Within r2SCAN+rVV10, tetragonal (P42/nmc) ZrO2 with Ba on 3.12% of the cation sites and Ta on 6.25% of the cation sites (stress-free, one quasi-random Zr29Ta2BaO64 cell) is found to have an average Z*_Born(Ta) of 6.17 e, an average Z*_Born(Zr) of 5.45 e, an average Z*_Born(Ba) of 2.85 e and an average Z*_Born(O) of -2.71 e.
Within r2SCAN+rVV10, HfO2 in the tetragonal P42/nmc structure with Ta replacing 6.25% of the cations and N replacing 3.12% of the anions (fully relaxed Hf30Ta2O62N2 supercell, one special quasi-random structure) (remark: the tetragonal cell is distorted, and is tetragonal only on average) is found to have an average Z*_Born(Ta) of 5.96 e, an average Z*_Born(Hf) of 5.23 e, an average Z*_Born(O) of -2.62 e and an average Z*_Born(N) of -3.14 e.
tetragonal (P42/nmc) HfO2 with Ta on 12.5% of the cation sites and N on 6.25% of the anion sites (stress-free, one quasi-random Hf28Ta4O60N4 cell) was studied in r2SCAN+rVV10 (remark: the tetragonal cell is distorted, and is tetragonal only on average), where its average Z*_Born(Ta) equals 5.91 e, its average Z*_Born(Hf) equals 5.28 e, its average Z*_Born(O) equals -2.65 e and its average Z*_Born(N) equals -3.11 e.
Within r2SCAN+rVV10, monoclinic (P21/c) ZrO2 with Ta on 3.12% of cation sites and N on 1.56% of anion sites (fully relaxed Zr31TaO63N supercell, one special quasi-random structure) is found to have an average Z*_Born(Ta) of 6.09 e, an average Z*_Born(Zr) of 5.32 e, an average Z*_Born(O) of -2.66 e and an average Z*_Born(N) of -3.25 e.
the P21/c monoclinic phase of ZrO2 with Ca dopants on 3.12% of cation sites and Ta co-dopants on 6.25% (fully relaxed Zr29Ta2CaO64 supercell, one special quasi-random structure) was studied in r2SCAN+rVV10, where its average Z*_Born(Ta) equals 6.30 e, its average Z*_Born(Zr) equals 5.31 e, its average Z*_Born(Ca) equals 2.54 e and its average Z*_Born(O) equals -2.64 e.